Q: What does HSE06 on r2SCAN geometries give for an O atom (bonded to 1 In and 3 Zn; 2.99 Å from the defect) at interstitial H (charge +1; as a hydroxyl; nearest metals In at 2.5 Å, Zn at 2.5 Å, Zn at 2.5 Å, Zn at 2.7 Å and In at 2.8 Å) in amorphous multicomponent oxide with In, Ga and Zn cations in a mole ratio of 1:1:4 (remark: such values missed their lab check; a learned potential made the glass; includes a lasting rearrangement of the glass)?
A: The C_Q(¹⁷O) is -1.74 MHz.

Task: estimate the hybrid DFT (HSE06) result for Fe-doped tetragonal (P42/nmc) ZrO$_2$ with Fe on 18.8% of cation sites and compensating vacancies on 4.69% of O sites (relaxed lattice parameters and positions (zero stress), one Zr$_{26}$Fe$_6$O$_{61}$ SQS, no configurational averaging) (remark: not checked against measurements; the tetragonal cell is distorted, and is tetragonal only on average).
Answer: direction-averaged optical permittivity 4.77

Task: estimate the transition-state theory on r2SCAN+rVV10 result for (cyclopentadienyl)tris(dimethylamido)hafnium adsorbed on a full inhibitor layer of (dimethylamino)trimethylsilane (bound by SiMe3(NMe2) + H* → SiC3H9* + C2H7N; 2.5 per nm²), less one molecule per cell, on amorphous HfO$_2$ with 6.7 OH per 100 Å² of surface (1.19 nm² slab cell, gas phase at 10 Pa) (remark: not checked against measurements; one patch of a glass that a learned potential made; with estimated vibrations).
Answer: log10 of the equilibrium site occupancy (fraction of sites) by the intact molecule at 250 °C, neglecting reactions -5.2

Task: estimate the r2SCAN+rVV10 result for one Pb atom on free-standing pristine monolayer 1H-MoTe2 (where it lands, in a periodic sheet of 63 atoms).
Answer: highest occupied eigenvalue aligned to the electrostatic vacuum potential on the atom's side -4.40 eV and ε$_{LUMO}$ relative to E$_{vac}$ on the atom's side -3.81 eV

Task: estimate the DFT (r2SCAN) result for the Σ5 (310)[001] symmetric tilt grain boundary in fcc Ag (pulled along its normal at 0 K with the lateral lattice held, 40-site bicrystal 4.1 Å across at its narrowest with boundaries 13 Å apart, 450 eV cutoff, strain counted from the clean bicrystal's length).
Answer: distance between the Ag-Ag neighbours that the load stretches most (at 0% strain) 3.34 Å and r$_{void}$ (largest void, to the closest nucleus) at 0% applied strain 2.3 Å

Task: estimate the r2SCAN+rVV10//rev-vdW-DF2 result for a (210)-oriented surface of hafnium monosilicide (HfSi) (Pnma) (outer planes as cut: Si2/Hf2/Hf2/Si2 at depths of 0.0/0.2/0.7/0.8 Å, axes: 6.9 × 3.8 × 5.2 Å) (remark: not checked against measurements).
Answer: workfunction 4.26 eV

Q: What does LAK give for N_i in an Ru(0001)/a-HfO$_2$/Ru(0001) stack (interface 1, 1.0 Å from the electrode's surface plane, 10.5×10¹³ /cm²) (remark: one site in one model; not checked against measurements)?
A: The formation energy at the metal gate Fermi level, chemical potential from N$_2$ molecules is -1.08 eV.

Task: estimate the DFT (r2SCAN) result for Fe on Ga's site next to interstitial H in wurtzite GaN (P63mc) (charge 0, Cs symmetry).
Answer: H–N bond length at the defect 1.030 Å and total spin moment m$_{spin}$ 4 μ_B

Q: What does ωB97M-V without VV10//ωB97X-D3(BJ) give for gaseous GeF2Cl2 (name: dichlorodifluorogermane) (remark: not checked against measurements)?
A: The rotationally averaged electronic polarisability in the static limit is 8.19 Å³.

Q: What does hybrid DFT (HSE06) give for a substitutional P impurity at the O site in B-tantalum pentoxide (C2/c) (8f site, CN = 2 (Ta), mean bond length 1.92 Å, with elemental-phase reservoirs) (remark: a lower state may be missing; an unsure finite-size correction; not checked against measurements)?
A: The midgap formation energy is 0.66 eV, the most stable charge state with the Fermi level at midgap is 7 e and the formation energy at the VBM for charge state +7 is -16.00 eV.

Q: What does r2SCAN ΔSCF on r2SCAN+rVV10 geometries give for a C atom (bonded to 3 H and C; C-C 1.51 Å) of intact adsorbed AlEt3 on Si(100)-p(2×2) (clean, buckled dimers) (at a coverage of 0.85/nm²) (remark: its lab check passed, but had no case like this; at best metastable, as a reacted form is lower)?
A: The C 1s core ionization energy (relative to the vacuum level of the surface with no adsorbate, calibrated using one experimental peak) is 289.29 eV.

Q: What does optB86b-vdW give for a 4-layer stack of WS2 in AbA BcB CbC BaB stacking (sites lettered from the bottom, anions in capitals) (remark: not checked against measurements)?
A: The atom-averaged electrostatic potential of layer 2 minus that of layer 1 (counting from the bottom) is -49.8 mV, the atom-averaged electrostatic potential of layer 3 minus that of layer 2 (counting from the bottom) is -0.6 mV and the atom-averaged electrostatic potential of layer 4 minus that of layer 3 (counting from the bottom) is -63.8 mV.

Q: What does hybrid DFT (HSE06) give for a substitutional Re impurity at the Al site in aluminum nitride (AlN) (ground-state structure at each charge state q) (remark: not checked against measurements)?
A: The (+1/0) charge transition level above the VBM is 3.19 eV, the pressure derivative of the (+1/0) level position above the valence-band maximum is 0 meV/GPa and the pressure coefficient of the (+1/0) transition level relative to the conduction band, as depth below the CBM is 44 meV/GPa.

Q: What does a mean-field microkinetic model on r2SCAN+rVV10//rev-vdW-DF2 (worse than guessing on published processes) give for thermally driven ALD of rhodium on Rh(111) in [RhCp(η4-butadiene)]–O$_2$–NH$_3$ ABC cycles (doses: 10 Pa for 2 s then 100 Pa for 10 s then 100 Pa for 10 s, with 5 s purges) (remark: this model missed its lab check; the precursor already loosens a ligand as it lands; the model has no sink for the precursor's carbon, so any that stays limits growth; the slab's lower magnetic state isn't used; self-limited growth, with solid C favoured)?
A: The net growth per cycle of rhodium at a deposition temperature of 200 °C is 3.0 atoms/nm².

Q: What does HISS give for a substitutional nitrogen impurity (N_O) in an amorphous oxide of In and Ga in the atomic ratio 2:1 (where the host O had bonds of 1.90 Å to Ga and 2.14, 2.20 and 2.43 Å to In, Fermi level at the bottom of the conduction band, with respect to 1/2 N$_2$ and 1/2 O$_2$) (remark: a learned potential made the glass; not checked against measurements, and a related check on crystals missed; a single hole may be bound too weakly; one site in one model)?
A: The formation energy in charge state 0 is 5.10 eV.

Q: What does r2SCAN-D4//rev-vdW-DF2 give for crystalline Sc(C$_5$H$_5$)$_3$ (molecular crystal, space group P212121, 4 formula units per primitive cell, hypothetical packing copied from the Yb analogue) (remark: the same calculation in rev-vdW-DF2 missed its lab check on differences between like compounds)?
A: The electronic sublimation energy (no vibrational corrections) is 106.9 kJ mol⁻¹, the molar enthalpy of sublimation at T = 298 K is 101.5 kJ mol⁻¹ and the D4 London dispersion contribution to the sublimation energy (no vibrations) is 63.2 kJ mol⁻¹.

Q: What does HISS give for low-density a-InGaZnO$_4$ (4.75 g/cm³) with interstitial H (remark: a learned potential made the glass; not checked against measurements; some of its traps are shallow in r2SCAN, and may ionise in a larger cell)?
A: The standard deviation of the (+1/-1) charge transition level over sites is 0.22 eV and the standard deviation of the (+1/-1) charge transition level over sites, after any downhill hop in each charge state is 0.20 eV.

Q: What does PBE0-D3(BJ)/SMD//B3LYP-D4 give for aqueous-phase scission of the silicon–oxygen bond in Si(OH)$_3$-OSi(OH)$_3$ (a molecular model for SiO$_2$) by NH$_3$ (with 3 extra explicit water molecules and 1 M etchant, via an associative route) (remark: this method missed its lab check)?
A: The complexation free energy at 25 °C (reactant complex minus separated reactants) is 1.0 kJ mol⁻¹, the ΔG‡(TS1) vs. separated reactants (Si–N formation, 25 °C) is 40.7 kJ mol⁻¹, the Gibbs free energy of the intermediate (adduct) relative to the separated reactants at 25 °C is 26.7 kJ mol⁻¹, the Gibbs energy at 25 °C of the second transition state, where the silicon–oxygen bond breaks, referenced to infinitely separated reactants is 92.2 kJ mol⁻¹ and the G$_{rel}$ of the product complex (25 °C, reference: infinitely separated reactants) is 42.2 kJ mol⁻¹.

Task: estimate the DFT (r2SCAN) result for a Ga atom (bonded to 5 O; 3.88 Å from the defect) at interstitial H (charge +1; as a hydroxyl; nearest metals Ga at 2.5 Å, In at 2.7 Å, Ga at 2.8 Å, In at 3.1 Å and Ga at 3.2 Å) in amorphous multicomponent oxide with In, Ga and Zn cations in a mole ratio of 1:4:1 (remark: not checked against measurements; a learned potential made the glass; without the cell's charged background, about 0.2 eV higher per unit of positive charge; with the core hole its sign may differ).
Answer: Ga 1s XPS binding energy shift (initial-state approximation) referenced to the mean of all Ga sites in the defect-free film 0.17 eV and initial-state Ga 1s core-level shift (CLS) from the same atom's binding energy in the pristine structure 0.07 eV

Task: estimate the HSE06 on r2SCAN geometries result for an O atom (bonded to 1 In and 3 Zn; to 4 Zn without the defect; 3.23 Å from the defect) at an O vacancy holding two H (charge +2; as one H on metal and a hydroxyl; the missing O was bonded to 1 In and 3 Zn; nearest metals Zn at 1.9 Å, Zn at 1.9 Å, In at 2.4 Å, Zn at 2.5 Å and Zn at 3.0 Å) in a-In-Zn-O (cation ratio In:Zn = 1:3) (remark: such values missed their lab check; a learned potential made the glass).
Answer: C_Q(¹⁷O) -2.25 MHz

Q: What does r2SCAN+rVV10 give for a 5-layer stack of MoS2 in AbA BcB CbC BcB CaC stacking (stacking written from the bottom layer up, anion sites capitalized)?
A: The interlayer distance between the facing atomic planes of layers 1 and 2 from the bottom is 3.097 Å, the interlayer distance between the facing atomic planes of layers 2 and 3 from the bottom is 3.109 Å, the interlayer distance between the facing atomic planes of layers 3 and 4 from the bottom is 3.110 Å and the interlayer distance between the facing atomic planes of layers 4 and 5 from the bottom is 3.099 Å.

Q: What does HSE06 ΔSCF on r2SCAN+rVV10 geometries give for a surface O atom (bonded to H and Si, and to B of the adsorbate; donating an H bond to O; 0.1 Å below the adsorbate-free surface's top heavy atom) beside intact adsorbed BH3 on a-SiO$_2$ functionalized with OH at 4.1 groups/nm² (at a coverage of 0.69/nm²) (remark: its lab check passed, but had no case like this; one small patch, and a learned potential made the glass; the surface is metastable, as it has a lower form; at best metastable, as a reacted form is lower)?
A: The O 1s core ionization energy (relative to the vacuum level of the surface with no adsorbate, calibrated using one experimental peak) is 539.13 eV and the binding energy offset of the oxygen 1s photoemission peak from the substrate's own peak is 0.96 eV.

Q: What does HSE06 on r2SCAN geometries give for an O atom (bonded to 1 In and 2 Ga; to 1 In, 2 Ga and 1 Zn without the defect; 3.48 Å from the defect) at interstitial H (charge +1; as a hydroxyl; nearest metals Ga at 2.4 Å, Ga at 2.5 Å, Ga at 2.8 Å, Ga at 2.8 Å and In at 3.2 Å) in amorphous multicomponent oxide with In, Ga and Zn cations in a mole ratio of 2:3:1 (remark: such values missed their lab check; a learned potential made the glass)?
A: The C_Q(¹⁷O) is -3.78 MHz.

Q: What does DFT (r2SCAN) give for a vacant O site neighboring a substitutional N impurity at the O site in zinc oxide (ZnO) (charge -1, atom: O with 4 Zn at 1.96 to 2.03 Å, 3.2 Å from the defect)?
A: The net Bader charge on O in the ground state is -1.28 e and the Bader charge difference Δq of O (defective minus pristine crystal) is -0.01 e.

Task: estimate the transition-state theory with Eckart tunneling on PBE0-D3(BJ)//ωB97X-D3(BJ) result for the gas-phase reaction Ru(chd)(CO)2 + Si(CH3)(OSiH3)3 → Ru(Si(OSiH3)3)(CH3)(chd)(CO)2 (second reactant: a molecular model of a methyl; surface modeled: a low-k organosilicate; chd: 1,3-cyclohexadiene) (remark: not checked against measurements).
Answer: base-10 logarithm of the limiting high-pressure rate constant k$_∞$ in cm³ molecule⁻¹ s⁻¹ at 100 °C -22.5, base-10 logarithm of the limiting high-pressure rate constant k$_∞$ in cm³ molecule⁻¹ s⁻¹ at 200 °C -21.4, base-10 logarithm of the limiting high-pressure rate constant k$_∞$ in cm³ molecule⁻¹ s⁻¹ at 300 °C -20.6 and base-10 logarithm of the limiting high-pressure rate constant k$_∞$ in cm³ molecule⁻¹ s⁻¹ at 400 °C -20.1

Q: What does PBEsol ΔSCF on r2SCAN+rVV10 geometries give for a surface Ta atom (bonded to 5 N, and to F of the adsorbate; 0.5 Å below the adsorbate-free surface's top heavy atom; one of 2 alike) beside reacted CF4 (split into CF2 (on Ta) and 2 × F (on Ta)) on adsorbate-free cubic-phase TaN(100) with structural distortion (at a coverage of 0.65/nm²) (remark: its lab check passed, but had no case like this; the thin slab distorts; the surface is metastable, as it has a lower form; the slab is probably too thin, so it may be 0.4 eV off; other products may be lower)?
A: The binding energy offset of the tantalum 4f7/2 photoemission peak from the substrate's own peak is 0.23 eV.

Task: estimate the hybrid DFT (HSE06) result for a substitutional Al impurity at the Ti site in antiferrodistortive strontium titanate (charge 0, spin 1/2, about C1 symmetry, nucleus: O with 2 Ti at 1.95 to 2.01 Å and 2 Sr at 2.64 to 2.65 Å, 2.72 Å from the atom with the most spin) (remark: this charge is never the stable one; some of the distortion may be the host's own).
Answer: integrated p spin density inside the atomic PAW sphere 0.061 electrons

Q: What does HSE06 (partly with r2SCAN force constants) + T-matrix and Boltzmann transport give for a substitutional Mn impurity at the C site in 3C-silicon carbide (F$\bar{4}$3m) (charge state +2, 3 unpaired electrons, off-site Mn resembling a vacancy-interstitial pair, free-carrier scattering neglected) (remark: the same calculation in r2SCAN missed its lab check on dopants that give free carriers; the defect's scattering is probably a little low; leaves out scattering by the defect's spin or reorientation; may not be converged in the phonon mesh; rough, as it's largely extrapolated to long waves; from a small supercell, whose images affect the defect strongly)?
A: The lattice part of the thermal conductivity at room temperature with 1 × 10²¹ defects per cm³ is 67.6 W/(m·K).

Task: estimate the rev-vdW-DF2 result for SiCl3I adsorbed on Si-terminated TaSi2(10-12).
Answer: length of the longest Cl-Si bond within the adsorbed species 2.05 Å and d_Si–I of the adsorbed species 2.43 Å

Q: What does DFT (r2SCAN) give for a substitutional Ge impurity at the Al site in corundum (alumina) (ground-state structure at each charge state q) (remark: not checked against measurements)?
A: The (+1/-1) charge transition level above the VBM is 4.81 eV, the pressure derivative of the (+1/-1) level position above the valence-band maximum is 33 meV/GPa and the pressure coefficient of the (+1/-1) transition level relative to the conduction band, as depth below the CBM is 17 meV/GPa.

Q: What does scalar-relativistic r2SCAN give for an isolated pair of neutral Ti and Se atoms (lowest electronic state found, head-on collision, by centre-of-mass energy) (remark: not checked against measurements; r2SCAN's free Ti atom has a configuration that isn't the lowest in CCSD(T))?
A: The apsis of the collision at 1 eV is 1.693 Å, the apsis of the collision at 3 eV is 1.637 Å, the apsis of the collision at 10 eV is 1.500 Å, the apsis of the collision at 30 eV is 1.295 Å and the apsis of the collision at 100 eV is 1.027 Å.

Task: estimate the PBE0-D3(BJ)//ωB97X-D3(BJ) result for gaseous AlH(SH) (name: hydrido(sulfanyl)aluminium) (remark: not checked against measurements).
Answer: ionization energy without geometry relaxation 8.04 eV, adiabatic ionization energy 7.24 eV, VEA 1.02 eV, EA (adiabatic) 1.43 eV and vertical photodetachment energy of the anion 1.73 eV